{"compound": "DyScO2Se", "space_group": "No. 11", "method": "r2SCAN", "atomic volume [Å^3/atom]": 17}
{"compound": "Cr3NiSb4", "space_group": "P-3m1", "method": "r2SCAN", "net magnetization [μ_B/atom]": 0.6}
{"compound": "BaSr2RhIn", "space_group": "No. 123", "method": "r2SCAN", "net magnetization [μ_B/atom]": 0.2}
{"compound": "MnIn5Br8", "space_group": "No. 160", "method": "r2SCAN+U+rVV10", "Mn 3d PDOS per atom integrated over occupied states": 5.2, "band center ε_3d − E_VBM of occupied Mn states [eV]": -3.95, "In 5s PDOS per atom integrated over occupied states": 1.8, "band center ε_5s − E_VBM of occupied In states [eV]": -2.86, "In 5p PDOS per atom integrated over occupied states": 0.9, "Br 4p PDOS per atom integrated over occupied states": 5.4}
{"compound": "PuSn2", "space_group": "I41/amd", "method": "r2SCAN", "calculated Eg (with SOC) [eV]": 0.00}
{"compound": "CaAg3", "space_group": "R-3m", "method": "r2SCAN", "imaginary part of the dielectric constant due to interband transitions at 0.5 eV": 113, "imaginary part of the dielectric constant due to interband transitions at 0.75 eV": 56, "imaginary part of the dielectric constant due to interband transitions at 1 eV": 28, "imaginary part of the dielectric constant due to interband transitions at 1.25 eV": 15, "imaginary part of the dielectric constant due to interband transitions at 1.5 eV": 8.2, "imaginary part of the dielectric constant due to interband transitions at 2 eV": 4.1}
{"compound": "Ta4C3", "space_group": "No. 160", "method": "r2SCAN", "g(EF) [per eV per atom]": 0.19}
{"compound": "Bi(NO3)3", "space_group": "No. 14", "method": "r2SCAN+rVV10 shifted to the HSE06 gap", "direct absorption onset at α = 1 μm⁻¹ [eV]": 5.13, "calculated absorption onset energy minus bandgap [eV]": 0.01, "direct absorption onset at α = 10 μm⁻¹ [eV]": 5.32, "direct absorption coefficient at 589 nm [per μm]": 0.00, "limiting efficiency of a 0.5-micrometre-thick solar cell based on the direct absorption spectrum [%]": 0.0}
{"compound": "Pt2Ag2Au5", "space_group": "P-1", "method": "r2SCAN", "Ag–Au nearest-neighbor distance [Å]": 2.85, "Pt–Au nearest-neighbor distance [Å]": 2.85}
{"compound": "TiCoIrSn", "space_group": "No. 216", "method": "r2SCAN", "magnetization [T]": 0.38}
{"compound": "SrCrAmO4", "space_group": "No. 107", "method": "r2SCAN+U", "O 2p PDOS per atom integrated over occupied states": 5.0, "band center ε_2p − E_VBM of occupied O states [eV]": -3.56}
{"compound": "Ca2AmSbO6", "space_group": "No. 7", "method": "r2SCAN", "Sb–O nearest-neighbor distance [Å]": 1.98, "Ca–O nearest-neighbor distance [Å]": 2.27, "Am–O nearest-neighbor distance [Å]": 2.31}
{"compound": "CaSc2Pd4Ge4", "space_group": "No. 71", "method": "r2SCAN", "avg. Bader vol. (Ca) [Å^3]": 13.6, "avg. Bader vol. (Sc) [Å^3]": 11.1, "avg. Bader vol. (Pd) [Å^3]": 20.0, "avg. Bader vol. (Ge) [Å^3]": 19.5}
{"compound": "La2Ni3CuP4", "space_group": "No. 115", "method": "r2SCAN", "lightness (L*)": 72, "a* (CIELAB colour)": 0.00, "CIELAB b*": -1, "chroma C*": 1}
{"compound": "Na2Pb3PaSe6", "space_group": "No. 12", "method": "r2SCAN+rVV10", "E_hull [meV/atom]": 11, "cohesion energy [eV per atom]": 4.00, "calculated density [g/cm3]": 6.87, "DFT+SOC formation energy [eV per atom]": -1.055}
{"compound": "Ba5AgGa2", "space_group": "I4/mcm", "method": "r2SCAN", "reflectance at 450 nm [%]": 40, "reflectance at 550 nm [%]": 54, "reflectance at 633 nm [%]": 62, "reflectance at 650 nm [%]": 63}